Simulation summary

[HISS] NbRu2Al [Fm-3m]: density of states within about 0.4 eV of the Fermi level = 0.010 states/eV per atom
[DFT (PBEsol)] Ag4Al3InSe8 [C2]: formation energy = -0.52 eV per atom
[PET-OMat-S (machine-learned potential)] MgZnGa4Se6Te2 [C2]: shear modulus (Hill average) = 20.21 GPa, Young's modulus (Hill average) = 50.31 GPa, highest zone-centre vibration of the computed cell = 287.8 cm⁻¹, energy of mixing from MgGa2Se3Te and ZnGa2Se3Te in the C2 structure = 15.15 meV/atom, Poisson's ratio (Hill average) = 0.245, longitudinal speed of sound in a polycrystal = 3.551 km/s
[DFT (r2SCAN)] Sr2ScBiO6 [P2_1/c], Y incorporated on the Sr sublattice, site fraction 1/8: substitution energy = -1.27 eV
[DFT (LDA)] CdHg4ZnS6 [Cm] (remark: doubtful: it includes the strain energy of another functional's geometry): formation energy = -0.43 eV per atom
[HSEsol] scheelite-type lutetium vanadate, Ta incorporated on the Lu sublattice, site fraction 1/4: calculated gap between filled and empty levels = 1.907 eV, net spin moment of the cell = 2 μB, largest spin moment on one atom = 0.718 μB
[r²SCAN+rVV10] MgCd2HgS4 [Pm], Ag incorporated on the Mg sublattice, site fraction 1/4: substitution energy = 4.07 eV
[DFT (PBEsol)] Pd7SnGe2 [Fmmm]: density of states within about 0.4 eV of the Fermi level = 0.327 states/eV per atom